Computed values

YLuSi2O7 (space group C2)
functional: rSCAN
harmonic mean of the directional hole effective masses: 2.597 m_e

Cd4P6ICl (space group C2, No. 5), biaxially strained by -0.8% in the (010) plane
functional: GLLB-SC
harmonic mean of the directional hole effective masses: 0.530 m_e

Sn2SSe (space group Amm2), on the lattice of Pb2SSe
functional: rVV10
remark: doubtful
harmonic mean of the directional hole effective masses: 0.261 m_e

HgPbSe2 (space group P3m1, No. 156)
functional: PBE+D3
harmonic mean of the directional hole effective masses: 0.536 m_e

GeSi9 (space group R3m, No. 160)
functional: DFT (LDA)
harmonic mean of the directional hole effective masses: 0.206 m_e

Ca2PH (space group P-6m2, No. 187), at 6 gigapascals
functional: DFT-PBEsol
harmonic mean of the directional hole effective masses: 1.051 m_e

ReLi2Cl6 (space group R-3, No. 148)
functional: rVV10
remark: not the ground state
harmonic mean of the directional hole effective masses: 2.130 m_e
modulus of rigidity (Hill average): 11.52 GPa
Young's modulus E in the Hill approximation: 29.94 GPa
elastic constant C11: 36.35 GPa
elastic constant C12: 16.24 GPa
elastic constant C13: 17.07 GPa

GeSi2 (space group Imma, No. 74), at 1.5 gigapascals
functional: DFT (LDA)
harmonic mean of the directional hole effective masses: 0.184 m_e

GeSi4C5 (space group I-4, No. 82)
functional: DFT-PBEsol
harmonic mean of the directional hole effective masses: 0.467 m_e

HfCSi4N8 (space group Pm, No. 6)
functional: GFN1-xTB (tight binding)
harmonic mean of the directional hole effective masses: 2.220 m_e

2H-SiC (space group P63mc), -1.5% uniaxial strain along [0001]
functional: rSCAN
harmonic mean of the directional hole effective masses: 0.584 m_e
measured: unstrained SiC (α, P63mc): hole mass 1 m_e (weighted average)

TlO4Cl (space group F-43m, No. 216), biaxially strained by +1.5% in the (110) plane
functional: DFT-PBE
remark: doubtful
harmonic mean of the directional hole effective masses: 3.485 m_e

Li2ZrWO6 (space group R3), -1.5% biaxial strain in the (0001) plane, other dimensions held
functional: vdW-DF-cx
harmonic mean of the directional hole effective masses: 2.101 m_e

MgSnS2 (space group P4mm, No. 99)
functional: optB86b-vdW
harmonic mean of the directional hole effective masses: 0.736 m_e

Y2SnSiO7 (space group Cm, No. 8)
functional: BLYP+U
remark: doubtful
harmonic mean of the directional hole effective masses: 3.892 m_e

SiO2 (space group Cc)
functional: RPBE
remark: doubtful
harmonic mean of the directional hole effective masses: 2.575 m_e

boron nitride (space group Fmm2, No. 42), under uniaxial strain of -1% in the [010] direction
functional: r²SCAN+rVV10
harmonic mean of the directional hole effective masses: 0.922 m_e
E(ε) − E(0): 0.281 meV atom⁻¹
uniaxial stress (tension positive): -0.431 GPa

MgSn2ZnO4 (space group I4mm, No. 107)
functional: PBE+D3(BJ)
remark: doubtful
harmonic mean of the directional hole effective masses: 1.912 m_e

Sn2SSe3, 2D form
functional: DFT-r2SCAN
harmonic mean of the directional hole effective masses: 0.433 m_e

MgZn2In2O6 (space group R3m, No. 160), biaxially strained by +1.6% in the (0001) plane
functional: TPSS
remark: doubtful
harmonic mean of the directional hole effective masses: 1.601 m_e

CdZnSn2O6 (space group R3, No. 146)
functional: DFT-PBE
remark: doubtful
harmonic mean of the directional hole effective masses: 2.895 m_e

La2ScAlO6 (space group P4/mmm, No. 123), at 8 gigapascals
functional: DFT-PBE
remark: doubtful
harmonic mean of the directional hole effective masses: 1.152 m_e

CaAl2HfO6 (space group R32, No. 155)
functional: r²SCAN+rVV10
harmonic mean of the directional hole effective masses: 0.954 m_e

BeHgZn2Te4 (space group I-42m, No. 121)
functional: DFT-PBEsol
harmonic mean of the directional hole effective masses: 0.172 m_e
energy measured from that of the Pmm2 ordering with an unlike-pair fraction of 29%: -0.579 meV atom⁻¹